Simulation summary

Crystal  Symmetry  System  Functional  Remark  Result
fluorinated α-Al2O3 (0001) surface with 15.3 bridging F/nm², after uptake of 0.7 HF/nm²  -  surface area of 1.37 nm² per cell  RPBE//r2SCAN+rVV10  -  shift of the vacuum level from the unmodified surface, relative to the potential deep in the slab 0.43 eV
InGaZnO4 (amorphous, quench rate = 3 K/ps)  -  Ga atom (with a share of the trapped electrons; neighbours O at 1.90, 1.94 and 1.97 Å; nearest metal In at 2.71 Å; 1.58 Å from the defect) at an O vacancy holding one H (charge -1; as H on metal; the missing O was bonded to 1 In and 2 Ga; nearest metals Ga at 1.6 Å, In at 1.6 Å, Ga at 2.2 Å, In at 3.1 Å and Ga at 3.6 Å)  r2SCAN  a learned potential made the glass; metals trap two of the electrons, and in HSE06 such forms are almost never as stable as charge +1  sphere-projected s population difference for the same atom (defective minus defect-free) 0.12
gas-phase reaction In(OiPr)3 → InH(OiPr)2 + Me2CO  -  -  transition-state theory on ωB97M(2)//PBE0-D3(BJ)  not checked against measurements  log10 k∞ (s⁻¹) at 200 °C 0.0; log10 k∞ (s⁻¹) at 300 °C 2.6; log10 k∞ (s⁻¹) at 400 °C 4.4
cyclo[C(CH2CH3)(O)CHCHCHCH](ad) → C5H4Et(ad) + O(ad) on rhodium (211)  -  -  rev-vdW-DF2  not checked against measurements  reaction energy with each species adsorbed separately -0.97 eV
excess Mg atom in non-crystalline W2N  -  relaxation started from the biggest holes in the network, averaged over sites  r2SCAN  this method missed its lab check; a learned potential made the glass; the glass settled further at some sites; single hops understate the barrier to diffusion  min Em (single hop) 1.84 eV; E_sol at the saddle point of the easiest hop, referenced to bulk Mg 1.49 eV
Sn-alloyed anatase TiO2 with 1 Sn on the Ti sublattice per 16 formula units  -  stress-free, space group P-4m2, the ideal anatase cell's axes a ≤ b, single domain at 0 K and fixed strain  LDA  the same calculation in r2SCAN+rVV10 missed its lab check  large-signal permittivity along b over ±1 MV/cm 50.8; electric-field-induced polarisation in the b direction under 1 MV/cm 4.41 μC/cm²; energy storage density at 1 MV/cm along b 2.20 J/cm³
the gas-phase dissociative ionization e⁻ + GeClBr2 → GeBr2⁺ + Cl + 2 e⁻  -  -  B2GP-PLYP-D3(BJ)//ωB97X-D3(BJ)  not checked against measurements  reaction threshold energy from thermochemistry at 0 K 11.59 eV
excess Cu atom in non-crystalline TiO2  -  q = +2, average of the lowest-energy sites of the cells  r2SCAN  a learned potential made the glass  Cu Bader charge 1.24 e; total spin moment of the cell 1 μB
scission of surface-bound CH2C into surface-bound CH2 and a carbon adatom on Ir(111)  -  -  rev-vdW-DF2  further bonds break past the saddle  r‡(C–C), breaking bond 1.89 Å; absolute value of the transition-state imaginary frequency, frozen slab 434 cm^-1; q_Bader(ads) at the TS -0.50 e; zero-point energy correction to the forward activation energy -0.09 eV
scission of surface-bound CCHC into surface-bound CHC and a carbon adatom on Ru(10-11)  -  -  RPBE//rev-vdW-DF2  -  intrinsic activation energy of the surface step, from the adsorbed reactant 0.32 eV
methylated amorphous SiO2 (a model of SiOCH), with 2.8 Si-CH3 and 1.4 OH per nm²  -  (1,3-cyclohexadiene)(p-cymene)ruthenium adsorbed, 1.45 nm² cell, gas at 10 Pa  transition-state theory on HSE06-D3(BJ)//r2SCAN+rVV10  not checked against measurements; one patch of a glass that a learned potential made; the slab may have a lower form  log₁₀ of the equilibrium fractional surface coverage of the undissociated molecule at 250 °C, reactions excluded -6.3
gas-phase reaction C2HCl3⁻ → CHClCCl + Cl⁻  -  parent molecule: trichloroethylene  ωB97M-V//ωB97X-D3(BJ)  not checked against measurements  E_diss at 0 K 0.70 eV
pristine m-HfO2(001)  -  ordered monolayer of the phosphonic acid C11H25O3P (R-PO(OH)2 → RPO3H* + H*, R = undecyl, H* on a surface anion)  optB88-vdW on rev-vdW-DF2 geometries  not checked against measurements; a small difference, which magnifies errors; at one density or more, includes a rearrangement of the surface; at one density or more, protons moved, so the layer isn't quite the equation's product  ΔE_rxn per additional molecule for a coverage change from 2.53 to 3.79 nm⁻² (exothermic if negative) -4.3 eV
β-gallium sesquioxide  -  point defect Ag(Ga), most stable geometry for each charge state  HSE06  the supercell may bias an open shell's anisotropy; not checked against measurements  change in formation energy per unit tensile biaxial strain in the (001) plane for charge state -1 with the Fermi level at the valence band maximum -180 meV/%; formation energy change per unit tensile strain under [100] uniaxial stress, q = -1, EF at the valence band maximum -18 meV/%
wurtzite Al0.67Sc0.33N(0001) film sandwiched between N-terminated VN(111) electrodes under short-circuit conditions  -  8-cation-layer film, minority cations ordered in zigzag chains, NaCl-type VN electrodes strained to the film's lattice, monodomain, sharp interfaces  HSE06 band edges on the r2SCAN+rVV10 line-up  this method missed its lab check; an electrode reconstructed; sensitive to spin  electron SBH at the interface on the tail side of the polarization vector 2.63 eV; n-type SBH (polarization into the interface) 2.57 eV; p-type Schottky barrier with polarisation pointing away from the interface 1.48 eV; hole barrier height for polarization directed toward the interface 1.53 eV
Al(hfac)(CH3)2 adsorbed on Al-terminated θ-CuAl2(001)  -  hfac: hexafluoroacetylacetonate  detailed balance with unit sticking on r2SCAN+rVV10//rev-vdW-DF2  the same calculation in rev-vdW-DF2 missed its lab check on binding energies  log10 k_des(200 °C) in s⁻¹ -7.3; log10 k_des(300 °C) in s⁻¹ -2.5; log10 k_des(400 °C) in s⁻¹ 0.8
gas-phase reaction ZrCl4(NH3) → ZrCl4 + NH3  -  -  a collision-limit estimate on ωB97M-V//PBE0-D3(BJ)  not checked against measurements  log10(k∞,max/s⁻¹) at 200 °C 6.6; log10(k∞,max/s⁻¹) at 300 °C 8.4; log10(k∞,max/s⁻¹) at 400 °C 9.6
gas-phase reaction SiMe2(OMe)2 → SiMe(OMe)2 + Me  -  -  a collision-limit estimate on PBE0-D3(BJ)  not checked against measurements  log10(k∞,max/s⁻¹) at 200 °C -23.7; log10(k∞,max/s⁻¹) at 300 °C -16.3; log10(k∞,max/s⁻¹) at 400 °C -11.2
formation of the SiH3⁺ fragment ion via e⁻ + Ir(SiH3) → Ir + SiH3⁺ + 2e⁻ in the gas phase  -  -  B2GP-PLYP-D3(BJ)//ωB97X-D3(BJ)  not checked against measurements  reaction threshold energy from thermochemistry at 0 K 11.15 eV
amorphous indium gallium zinc oxide with an atomic ratio of In:Ga:Zn = 3:2:1  -  Ga atom (neighbours O at 1.84, 1.86, 1.88 and 1.91 Å; H at 1.91 Å; nearest metal Zn at 2.87 Å; 1.91 Å from the defect) at interstitial H (charge 0; as H on metal; nearest metals Ga at 1.9 Å, In at 2.4 Å, In at 2.5 Å, In at 2.6 Å and Ga at 2.9 Å)  HSE06 on r2SCAN geometries  a learned potential made the glass; this method's Ga and In couplings were 30 to 70% too small in two measured radicals; the isotropic part lacks core polarization; this form is never the stable one in HSE06  A_iso(⁶⁹Ga) -213 MHz; ⁶⁹Ga principal hyperfine coupling (smallest in magnitude) -193 MHz; ⁶⁹Ga HFC tensor principal value of intermediate magnitude -222 MHz; ⁶⁹Ga hyperfine principal value (largest in magnitude) -224 MHz
gas-phase ion-pair formation e⁻ + SiH3(NsBu2) → SiH2(NsBu2)⁺ + H⁻ + e⁻  -  -  PBE0-D3(BJ)//ωB97X-D3(BJ)  not checked against measurements  reaction threshold energy from thermochemistry at 0 K 8.97 eV
Zn-doped Al0.67Sc0.33N in the planar-constrained layered hexagonal phase (12.5% cation substitution, compensating vacancies at 4.17% of N sites)  -  zero stress, one Al26Sc16Zn6N46 special quasirandom structure (SQS)  PBEsol  not checked against measurements  energy relative to the wurtzite phase 18.3 meV per formula unit
amorphous Si3N4 film surface with NH2 and NH site densities of 4.3 and 4.3 nm⁻², respectively  -  reaction N-H* + Ru(EtCp)(dmpd) → N-Ru(dmpd)* + EtCpH (Ru(EtCp)(dmpd) = (2,4-dimethylpentadienyl)(ethylcyclopentadienyl)ruthenium), at a gas pressure of 10 Pa, in a 1.16 nm² simulation cell  transition-state theory on HSE06-D3(BJ)//r2SCAN+rVV10  r2SCAN+rVV10 missed its lab check on sticking probabilities; crowded by its periodic images; its edge-sharing tetrahedra may be unusually reactive; one patch of a glass that a learned potential made; the slab has a lower form; with estimated vibrations  log10 of the forward rate constant from the adsorbed state (s⁻¹) at 250 °C -9.1
ZrAl3 (zirconium trialuminide)  I4/mmm, No. 139  (103) face, outer planes as cut: Al/Zr/Al/Zr at depths of 0.0/0.4/0.8/1.3 Å, axes: 4.0 × 4.0 × 17.3 Å  rev-vdW-DF2  not checked against measurements  specific surface energy (at mid-range chemical potentials) 2.20 J m-2; specific surface energy (Al-poor limit) 2.10 J m-2; specific surface energy (Al-rich limit) 2.31 J m-2
a-In-Zn-O (cation ratio In:Zn = 1:2)  -  O atom (bonded to 1 In and 3 Zn; 3.74 Å from the defect) at an O vacancy holding one H (charge +1; as H on metal; the missing O was bonded to 1 In and 2 Zn; nearest metals Zn at 1.9 Å, In at 2.0 Å, Zn at 2.0 Å, In at 3.2 Å and Zn at 3.3 Å)  r2SCAN  not checked against measurements; a learned potential made the glass; without the cell's charged background, about 0.2 eV higher per unit of positive charge; with the core hole its sign may differ  initial-state contribution to the O 1s binding energy shift from the average over O atoms in the defect-free film 0.01 eV; initial-state contribution to the O 1s binding energy shift, referenced to the same atom with no defect present 0.09 eV
clean (111) facet of Cu  -  FC6H4NH2 adsorbed, A = 0.88 nm² per cell  rev-vdW-DF2//r2SCAN+rVV10  this method missed its lab check on desorption  non-dissociative adsorption energy (negative if bound) -0.88 eV
water-solvated [InF3(H2O)3] complex  -  singlet state, octahedral geometry  ωB97M-V/SMD//B3LYP-D4 with 12 explicit outer waters  -  net IAO charge on the outer-sphere waters 0.19 e
perovskite-phase NaTaO3  -  (001) film at +3% biaxial strain, space group Cc, pseudocubic axes a ≤ b, single domain at 0 K and fixed strain  PBEsol  the same calculation in r2SCAN+rVV10 missed its lab check; a very soft mode makes the permittivity uncertain normal to the film; the cell is polar, so this may be a frozen ferroelectric's response; the soft mode is very sensitive to the pseudopotentials  lowest principal value of the static dielectric constant κ 40.8; second-largest principal static dielectric constant 62.3; largest principal zero-frequency dielectric constant 84.7
reaction Ru(chd)(CO)3* → Ru(chd)(CO)2* + CO* on Ru/Si-terminated CsCl-type RuSi(110) precovered with 12.9 Si per nm²  -  1.7 nm² cell, chd: 1,3-cyclohexadiene  harmonic transition-state theory on RPBE//rev-vdW-DF2  may be too fast, as any rise to the separated fragments isn't counted; the reactant is unbound in this method, so this means little  decadic logarithm of the forward rate coefficient in s⁻¹ at 200 °C -5.2; decadic logarithm of the forward rate coefficient in s⁻¹ at 300 °C -2.4; decadic logarithm of the forward rate coefficient in s⁻¹ at 400 °C -0.4
Si (elemental silicon)  -  (Zn(Si)–Ge(Si)) defect complex, charge 0, spin 1, about Cs symmetry, nucleus: Si with 4 Si at 2.36 to 2.37 Å, 7.73 Å from the atom with the most spin, mean of 2 alike  r2SCAN on HSE06 geometries  the ground state is unsure  Voronoi spin population of the atom 0.032 electrons
gaseous NbH  -  name: niobium monohydride  binary-encounter-Bethe (BEB) theory on Hartree-Fock orbitals with an ωB97M-V threshold  not checked against measurements; Hartree-Fock's electronic state may differ from DFT's  total electron impact ionisation cross-section at 50 eV 6.98 Å²; total electron impact ionisation cross-section at 70 eV 6.83 Å²; total electron impact ionisation cross-section at 100 eV 6.29 Å²; total electron impact ionisation cross-section at 200 eV 4.71 Å²; total electron impact ionisation cross-section at 500 eV 2.67 Å²; total electron impact ionisation cross-section at 1000 eV 1.60 Å²
oxidation of the Si-Si linkage in SiF3-SiH3 (a molecular model of silicon) in aqueous media with H2O2 as the oxidant  -  stepwise oxidative pathway, 1 M etchant, 3 added explicit waters  ωB97M-V/SMD//B3LYP-D4  this method missed its lab check  electronic complexation energy (reactant complex minus separated reactants) -27.0 kJ mol⁻¹; electronic energy of the first transition state (Si-O bond formation) relative to the separated reactants -21.0 kJ mol⁻¹; Eel(INT1, adduct) − Eel(separated reactants) -22.2 kJ mol⁻¹; ΔE(TS2, H transfer) relative to separated reactants -21.0 kJ mol⁻¹; electronic energy of the second reaction intermediate (adduct) measured from the reactants at infinite separation -25.1 kJ mol⁻¹; electronic energy of the third transition state relative to the separated reactants (Si-O forms, Si-Si breaks, O-O breaks and H transfer) 6.0 kJ/mol